Computed values

Calculations on BiISr2 (I4_1/amd) with HSE06 yield a computed energy band gap of 1.37 eV. With r2SCAN, we obtain for CaCoGe (P4/nmm) a maximum local moment m_max of 1.30 μB, a saturation magnetization of 0.00 T, a magnitude of the spin polarization at the Fermi level of 0.00 % and a magnetic energy difference ΔE = E_other − EFM (lowest-energy other order) of -52.4 meV per magnetic atom.